Simulation summary

pristine GaP(110), reaction AsH3(g) → AsH2* + H* (dissociative adsorption; AsH2 goes to the Ga atom and H to the P atom) at two bonded surface atoms (bare Ga and bare P), slab area 1.25 nm² per cell by r²SCAN+rVV10 → saddle-point distance R(As···Ga) of the bond formed in the reaction 2.48 Å, saddle-point distance R(H···P) of the bond formed in the reaction 1.74 Å, TS bond length of the scissile As-H bond 1.82 Å, lower bound on the imaginary frequency of the transition state 899 cm^-1